With HSE06 hybrid DFT, we obtain for a nitrogen dopant on an oxygen site paired with interstitial hydrogen in baddeleyite-type HfO2 (on the O site with 3 Hf neighbours at a mean 2.08 Å, net spin 1 μB at charge +1 and 0 μB at charge 0) (remark: one charge is never the lowest (negative U); such values missed their lab check) an emission linewidth at 0 K for electron capture by the +1 charge state of 0.58 eV.